We ran GGA-PBEsol on the ordered LaAgSi0.5Sn0.5(11-20) surface (space group No. 156) (4.6 Å thick) and found that its E_surf is 1.10 J m⁻².

We ran MGGAC on MgZrTiO5 (space group No. 36) and found that its theoretical maximum gap around the Fermi energy is 4.092 eV and its theoretical occupied-unoccupied gap is 4.092 eV.

We ran LDA on the point defect In_{Ge} (next to 1 Ni, 3 Ru and 5 Ti) in Ti2RuNiGe2 (space group No. 31) (sublattice concentration 1/8) and found that its density of states N(E) averaged over approximately EF ± 0.4 eV is 0.724 states/eV per atom.

When the point defect Au_{Pt} (site 1 of 2) in D0c Pt3Al (sublattice concentration 1/24) is calculated with r2SCAN+rVV10, the density of states N(E) averaged over approximately EF ± 0.4 eV is 0.460 states/eV per atom.

When the LaIrSbO(101) surface (space group No. 129) (7.6 Å thick) is calculated with LDA, the density of states N(E) averaged over approximately EF ± 0.2 eV is 0.227 states/eV per atom.

We ran GGA-PBEsol on ordered Sn0.5Si1.5GeC (space group No. 6) and found that its density of states N(E) averaged over approximately EF ± 0.4 eV is 0.100 states/eV per atom.

We ran r2SCAN+D3(BJ)-ATM on CuSe2Cl (space group No. 14) and found that its volume per atom is 23.6 A^3/atom.

When the neutral point defect Ta_{Pt} in TaRu2Pt (space group No. 123) (periodic cell with 32 atoms) is calculated with r2SCAN+SOC, the density of states N(E) averaged over approximately EF ± 0.4 eV is 0.707 states/eV per atom.

When the point defect In_{Pd} in Ti6PdAu (space group No. 200) (sublattice concentration 1/4) is calculated with r2SCAN+SOC, the density of states N(E) averaged over approximately EF ± 0.4 eV is 1.061 states/eV per atom.

When a neutral vanadium-on-magnesium antisite defect (site 2 of 3) in CaMg6VO8 (space group No. 123) (periodic cell with 32 atoms) is calculated with LDA (remark: doubtful: the moment doesn't fit the electron count, so bands are partly filled on this k-mesh), the theoretical occupied-unoccupied gap is 0.000 eV.

When a thin (110)-oriented layer of RhNiAl2 (about 12 Å thick, with cobalt in place of the outermost aluminum) is calculated with r²SCAN, the work function Φ is 4.79 eV.

When the RhNi(100) surface (space group No. 141) (7.2 Å thick) is calculated with HSEsol, the theoretical band-gap energy is 0.00 eV.